Computed values

1. ZnCNi3 (Pm-3m), on the lattice of MgCNi3: DFT (LDA) net spin moment 0.00 μ_B/atom
2. monoclinic Al1 As1 Ga3 P3 (Cm): DFT-PBE D_calc 3.897 g/cm³, nearest-neighbor distance averaged over all atoms 2.393 Å, unit-cell edge length a 13.05 Å, cell length b 3.933 Å, c-axis length 6.814 Å, ∠(a, c) of the conventional cell 100.0 °
3. Pb2SnNbO6 (P4/mmm): SevenNet-l3i5 (machine-learned potential) (remark: without LO-TO splitting) highest phonon wavenumber at q = 0 (without LO–TO splitting) 599 cm-1
4. rhombohedral Bi2 Fe1 O6 Sc1 (R3), shear strain of +2.25% between the [11-20] and [0001] directions: DFT-PBEsol (remark: not the ground state) nearest-neighbor distance averaged over all atoms 2.051 Å, shortest Bi–X distance (X in the first shell) 2.266 Å, longest Bi bond length in the first coordination shell 2.524 Å
5. trigonal Ge3 Nb1 Ta2 (P-3m1): WC calculated band gap 0.00 eV
6. InSbSeTe2 (R3m): PET-OMat-S+D3(BJ) (machine-learned potential) E_f -0.26 eV per atom
7. TiSiC2 (R3m): DFT-PBE (remark: doubtful: it includes the strain energy of another functional's geometry) E_f -0.13 eV per atom
8. trigonal As2 Mg4 O9 (P-3), pressurized to 2 GPa: HSE03 calculated band gap 2.81 eV
9. trigonal Co2 Mn1 (P-3m1): DFT (r2SCAN) electronic DOS in a window of about ±0.2 eV centered on the Fermi energy 1.489 states/eV per atom, average v_F 2.986 10⁵ m/s
10. orthorhombic Ge1 O4 Zr1 (Pmn2₁), biaxially strained by +1.5% in the (100) plane: DFT-PBE effective mass of electrons 0.37 m_0
11. orthorhombic Cs1 In1 P2 S6 (Imm2): PET-OMat-S+D3(BJ) (machine-learned potential) minimum optical phonon frequency ω_min at the Γ point (imaginary modes negative) 24.20 cm-1
12. monoclinic Ge1 O6 Si2 (C2), +1.6% axial strain in the [100] direction: DFT (LDA) average volume per atom 12.2 A^3/atom